Computed values

[DFT-PBEsol] MnPd3Al4(110) slab [P4/mmm, tetragonal], slab thickness = 4.2 Å: WF = 4.77 eV
[DFT-PBEsol] ScHfN2(11-20) slab [R-3m, rhombohedral], slab thickness = 6.3 Å: WF = 2.93 eV
[r2SCAN+SOC] Ti4SnBiN2(11-20) slab [P-6m2, hexagonal], slab thickness = 8.0 Å: WF = 3.79 eV
[DFT-r2SCAN] tin sesquiselenide(10-11) slab [R-3c, rhombohedral], slab thickness = 8.7 Å: WF = 5.28 eV
[SOGGA] ZrIr4Sn6(001) slab [I-42m, tetragonal], slab thickness = 4.8 Å: WF = 4.55 eV
[HISS] CaNi2Cu4(101) slab [I4/mmm, tetragonal], slab thickness = 3.8 Å: WF = 4.69 eV
[DFT-r2SCAN] Sr3Al2Ge4(110) slab [C2/m, monoclinic], slab thickness = 11.8 Å (remark: doubtful: the differences between the cells may be largely numerical noise or rounding): WF = 3.09 eV
[DFT-PBEsol] HfTi2V2N5(110) slab [I4/mmm, tetragonal], slab thickness = 8.5 Å: WF = 2.96 eV
[vdW-DF-C09] Al2C(11-20) slab [P6_3/mmc, hexagonal], slab thickness = 9.3 Å: WF = 4.12 eV
[DFT-PBEsol] MgSc2Hf(11-20) slab [R-3m, rhombohedral], slab thickness = 11.1 Å: WF = 3.27 eV
[r2SCAN+SOC] NbW3Mo6(010) slab [P2_1/m, monoclinic], slab thickness = 8.9 Å: WF = 4.65 eV
[DFT-r2SCAN] Mg4AgIn5(110) slab [P4/mmm, tetragonal], slab thickness = 4.5 Å: WF = 3.98 eV